r2SCAN+U run on BiVSbO₆ in C2/c finished: volume = 13 Å³/atom